When TiNbZn6 (P4/mmm) is calculated with GGA-PBEsol, the c33 is 177.2 GPa, the c44 is 93.49 GPa, the Poisson's ratio from the Hill-averaged bulk and shear moduli is 0.280, the vL (polycrystal) is 5.283 km/s, the vt (polycrystal) is 2.920 km/s and the Debye temperature (elastic) is 397.8 K.
When Ba2RuRhGe2 (P-4m2) is calculated with GGA-PBEsol, the c33 is 15.16 GPa, the c44 is 12.59 GPa, the intraband plasma frequency ωp (isotropic average) is 2.757 eV, the ħω_p,ab is 2.840 eV, the c-axis Drude plasma frequency is 2.584 eV and the orientationally averaged ρλ figure of merit is 23.10 10⁻¹⁶ Ω m².
We ran GGA-PBEsol on Ta2Ru3IrAl2 (P4mm) and found that its c33 is 315.7 GPa, its c44 is 122.9 GPa, its Poisson's ratio from the Hill-averaged bulk and shear moduli is 0.346, its vL (polycrystal) is 5.259 km/s, its vt (polycrystal) is 2.554 km/s and its Debye temperature (elastic) is 351.1 K.
When MgIn2PbCl6 (R3) is calculated with GGA-PBEsol, the c33 is 20.80 GPa, the c44 is 9.66 GPa, the Poisson's ratio from the Hill-averaged bulk and shear moduli is 0.381, the vL (polycrystal) is 2.863 km/s, the vt (polycrystal) is 1.257 km/s and the Debye temperature (elastic) is 138.6 K.
We ran GGA-PBEsol on ScRhIn5 (P4/mmm) and found that its c33 is 133.7 GPa, its c44 is 33.24 GPa, its Poisson's ratio from the Hill-averaged bulk and shear moduli is 0.319, its vL (polycrystal) is 4.027 km/s, its vt (polycrystal) is 2.075 km/s and its Debye temperature (elastic) is 249.5 K.
We ran GGA-PBEsol on Sr2ZnAgP2 (P-6m2) and found that its c33 is 70.22 GPa, its c44 is 32.78 GPa, its intraband plasma frequency ωp (isotropic average) is 3.243 eV, its ħω_p,ab is 3.863 eV, its c-axis Drude plasma frequency is 1.310 eV and its orientationally averaged ρλ figure of merit is 20.05 10⁻¹⁶ Ω m².
We ran GGA-PBEsol on Ta2ZnGa3 (R-3m) and found that its c33 is 315.9 GPa, its c44 is 95.82 GPa, its intraband plasma frequency ωp (isotropic average) is 4.242 eV, its ħω_p,ab is 4.301 eV, its c-axis Drude plasma frequency is 4.121 eV and its orientationally averaged ρλ figure of merit is 20.01 10⁻¹⁶ Ω m².
We ran r²SCAN on GaAl4N5 (I4/m) and found that its c33 is 450.8 GPa, its c44 is 313.2 GPa, its Poisson's ratio from the Hill-averaged bulk and shear moduli is 0.180, its vL (polycrystal) is 10.80 km/s, its vt (polycrystal) is 6.744 km/s and its Debye temperature (elastic) is 1085 K.
When Sn4Te5 (I4/m) is calculated with HSE, the c33 is 71.75 GPa, the c44 is 7.67 GPa, the Poisson's ratio from the Hill-averaged bulk and shear moduli is 0.348, the vL (polycrystal) is 2.814 km/s, the vt (polycrystal) is 1.358 km/s and the Debye temperature (elastic) is 142.2 K.
When SrAl2TiO6 (R-3) is calculated with GGA-PBEsol, the c33 is 194.2 GPa, the c44 is 31.37 GPa, the Poisson's ratio from the Hill-averaged bulk and shear moduli is 0.277, the vL (polycrystal) is 7.401 km/s, the vt (polycrystal) is 4.110 km/s and the Debye temperature (elastic) is 587.2 K.
We ran DFT-LDA on KNaZn2P2 (P4mm) and found that its c33 is 41.66 GPa, its c44 is 18.48 GPa, its Poisson's ratio from the Hill-averaged bulk and shear moduli is 0.250, its vL (polycrystal) is 4.453 km/s, its vt (polycrystal) is 2.571 km/s and its Debye temperature (elastic) is 314.8 K.
When Y2HfN3 (P-3m1) is calculated with HSE, the c33 is 408.3 GPa, the c44 is 159.8 GPa, the Poisson's ratio from the Hill-averaged bulk and shear moduli is 0.202, the vL (polycrystal) is 7.055 km/s, the vt (polycrystal) is 4.310 km/s and the Debye temperature (elastic) is 597.7 K.